formula & symmetry & method & remark & conduction-band effective mass [m_0] \\
\hline
cubic Ba2AlNbO6 & Fm-3m, cubic & DFT (PBEsol) & doubtful & 0.96 \\